DFT results

At the r2SCAN with HSE06 band edges level, F on O's site in SiO2 (Cc) (site 4a at 0.44 0.44 0.02) shows a charge-state transition level (+/0) referenced to the VBM of 4.82 eV, a charge-state transition level (+/0) under the CBM of 2.67 eV, a charge-state transition level (0/-) referenced to the VBM of 5.08 eV and a charge-state transition level (0/-) under the CBM of 2.41 eV.

According to hybrid DFT (HSE06), N at the O position in wadsleyite (Mg2SiO4) (Imma) (Wyck. 8h, x/a = 0, y/b = 0.01, z/c = 0.26) has a charge-state transition level (+/0) referenced to the VBM of 1.25 eV, a charge-state transition level (+/0) under the CBM of 5.38 eV, a charge-state transition level (0/-) referenced to the VBM of 2.88 eV and a charge-state transition level (0/-) under the CBM of 3.75 eV.